Calculated properties

Q: What does TASK give for a substitutional sulfur impurity at the oxygen site (2-fold site) in rhombohedral In6TeO12 (R-3) (S doping level: 8.33%)?
A: The median energy of the optical transitions is 9.353 eV.

Q: What does LAK give for tetragonal SiS2 (I-42d)?
A: The median energy of the optical transitions is 7.234 eV.

Q: What does r2SCAN meta-GGA give for Ag3PO4 (R3c)?
A: The median energy of the optical transitions is 7.921 eV.

Task: estimate the BEEF-vdW result for monoclinic thallium copper titanium selenide (TlCuTiSe3) (P2_1/m).
Answer: median energy of the optical transitions 2.253 eV

Q: What does r2SCAN+rVV10 give for galena (lead sulfide) (Fm-3m)?
A: The median energy of the optical transitions is 3.295 eV.

Task: estimate the TASK result for orthorhombic zirconium titanate (Pmc2_1).
Answer: median energy of the optical transitions 7.793 eV

Task: estimate the r2SCAN+D4 result for CaP (P-62m).
Answer: median energy of the optical transitions 4.425 eV

Q: What does r2SCAN meta-GGA give for triclinic ruthenium osmium phosphide (Ru2OsP12) (P1)?
A: The median energy of the optical transitions is 4.422 eV and the energy of mixing from OsP4 and RuP4 in the P-1 structure is 0.680 meV/atom.

Q: What does DFT (PBEsol) give for a substitutional barium impurity at the strontium site in orthorhombic strontium stannate (Imma) (Ba doping level: 12.5%)?
A: The median energy of the optical transitions is 8.241 eV.

Q: What does TPSSh give for rhombohedral Sb4SiSe2S6 (R3m)?
A: The median energy of the optical transitions is 4.161 eV.

Q: What does HSE06 hybrid DFT give for monoclinic Ba4SnTe3S12 (Pm) (remark: doubtful: the result may have an error that comes from the set-up or the analysis)?
A: The median energy of the optical transitions is 4.608 eV.

Task: estimate the SCAN0 result for orthorhombic Zn2CdS2Se (Cmc2_1).
Answer: median energy of the optical transitions 8.016 eV

Task: estimate the GW (G₀W₀@r2SCAN) result for cubic CuAgB2C8N8 (F-43m).
Answer: median energy of the optical transitions 9.960 eV

Task: estimate the LC-ωPBE result for Be2Zn5Hg3Te10 (Pm).
Answer: median energy of the optical transitions 9.874 eV

Q: What does DFT (PBEsol) give for zinc-blende scandium nitride (F-43m)?
A: The median energy of the optical transitions is 5.546 eV.

Task: estimate the sX-LDA result for orthorhombic In5P3S3 (Pmm2).
Answer: median energy of the optical transitions 5.047 eV